fluorine-terminated m-HfO2(-111) with a F surface density of 18.3 nm⁻², reaction Hf(NH2)4* → Hf vacancy + Hf(NH2)4(g) at a top Hf atom (originally bonded to already come out onto the surface, 6.3 Å from its site, and has 6 F), reconstructed surface, 1.31 nm² cell by rev-vdW-DF2//r²SCAN+rVV10 (remark: not checked against measurements; the surface has many rebuilt forms, and lower ones may exist; the surface is metastable, as it has a lower form) => desorption energy of the volatile etch product 3.68 eV
MgF2 surface with (110) orientation, reaction Mg(py)* + 2 F* → Mg vacancy + MgF2(py)(g) (py = pyridine) at a top Mg atom (originally bonded to 5 F), 1.58 nm² supercell by r²SCAN+rVV10 (remark: not checked against measurements) => desorption energy of the volatile etch product 6.23 eV